Calculated properties

r2SCAN meta-GGA predicts that the (101) surface of Ba2TeH2 (space group I4/mmm) (12.4 Å film) has a VBM depth below vacuum of 2.77 eV.